First-principles data

a bilayer of GaSe-type GaInTe2 (Te-In-Ga-Te from the bottom) on GaSe-type GaInTe2 (Te-Ga-In-Te from the bottom) with its upper layer shifted 1/6 of the cell's long diagonal from AbbA AccA stacking (sites lettered from the bottom, anions in capitals, AbbA BaaB is at 1/3) was studied in r2SCAN+rVV10 (remark: not checked against measurements), where its stacking energy relative to AbbA BaaB equals 55.34 meV per unit cell and its vdW gap d_vdW (atomic plane to atomic plane) equals 3.897 Å.